First-principles data

low-density amorphous InGaZnO4 (4.75 g/cm³), In atom (bonded to 5 O at 2.09 to 2.22 Å) (the lower in coupling of 2 such), quenched structure 2, no defects by r²SCAN with semicore states (remark: such values missed their lab check, which had only other elements; a learned potential made the glass) -> quadrupole coupling constant C_Q of ¹¹⁵In -129 MHz
non-crystalline In-Ga oxide of metal composition In:Ga = 3:1, In atom (bonded to 6 O; 3.21 Å from the defect) at an O vacancy (charge +2; the missing O was bonded to 1 In and 2 Ga; nearest metals Ga at 2.0 Å, Ga at 2.1 Å, In at 2.2 Å, Ga at 3.2 Å and In at 3.2 Å) by LAK on r²SCAN geometries (remark: such values missed their lab check, which had only other elements; a learned potential made the glass) -> quadrupole coupling constant C_Q of ¹¹⁵In -240 MHz
amorphous In-Ga-Zn oxide (In:Ga:Zn = 2:1:1), In atom (bonded to 6 O; 3.14 Å from the defect) at interstitial H (charge -1; as H on metal; nearest metals Zn at 1.7 Å, Zn at 1.8 Å, In at 2.1 Å, In at 3.1 Å and In at 3.3 Å) by HSE06 on r²SCAN geometries (remark: such values missed their lab check, which had only other elements; a learned potential made the glass; usually not the lowest form at this charge; the sign means little, as η is near 1) -> quadrupole coupling constant C_Q of ¹¹⁵In 149 MHz